DFT results

| Compound | Symmetry | System | Method | Remark | Result |
|---|---|---|---|---|---|
| Co5GaC2 (cobalt gallium carbide) | Immm | - | r²SCAN | not the ground state; doubtful: it relaxed to a cell whose proportions differ from the given one's by over 8% | average DOS within approximately ±0.4 eV of the Fermi level 0.610 states/eV per atom; DOS spin polarization near E_F -26.05 %; largest local magnetic moment (spin contribution) 1.770 μB |
| Mg-Yb-Ga compound MgYbGa4 | P-6m2 | Sr(Yb), site fraction 1/6 | r²SCAN+SOC | doubtful | average DOS within approximately ±0.4 eV of the Fermi level 1.193 states/eV per atom |
| Zr-W-Mo compound Zr2WMo3 | R-3m | Ti(W), site fraction 1/4 | DFT-LDA | doubtful: it includes the strain energy of another functional's geometry | substitution energy E_sub 0.0 eV |
| Cd3 S3 Se2 Te1 Zn3 | Cm | v(Cd) (q = 0) (next to 1 S and 3 Se), periodic cell with 36 atoms | r²SCAN | - | mean outward NN displacement Δr around the defect -0.154 Å; maximum change in position of a host atom 0.236 Å |
| TiHf2NbO8 | Cmm2 | neutral Hf vacancy (site 1 of 2), 24-atom cell, from the pure elements | r²SCAN | doubtful | formation energy E_f 10.6 eV |
| Ge2AlTaO6 | - | sheet | GGA-PBEsol | - | ionisation energy 5.8 eV |
| La5RuTe4 (lanthanum ruthenium telluride) | I4/m | (001) surface, 9.6 Å thick film | vdW-DF3-opt2 | - | vacuum work function 3.5 eV |
| Ba6Ga5N (barium gallium nitride) | R-3c | - | DFT-LDA | - | average DOS within approximately ±0.4 eV of the Fermi level 0.498 states/eV per atom |